Simulation summary

Compound	Case	Theory	Remark	Result
a free-standing (001) film of 8 cation layers cut from monoclinic (P21/c) ZrO2	with 2 H2O taken up on each face per 27 Å² cell	r2SCAN+rVV10	not checked against measurements	⟨d_M–H2O⟩ for 1-coordinate surface H2O 2.38 Å; mean Bader charge of surface μ_1-H2O 0.01 e
free-standing (001) slab of monoclinic (P21/c) Hf0.5Zr0.5O2 with 6 cation layers	Hf and Zr in alternate planes, with 3 H2O taken up on each face per 27 Å² cell	r2SCAN+rVV10	not checked against measurements; some molecules are loosely bound and turn easily; sensitive to the arrangement of H	mean bond length of H2O with 1 nearest-neighbour cation at the face of higher vacuum energy 2.43 Å; average Bader charge of H2O bonded to 1 cation on the surface with the higher vacuum level -0.02 e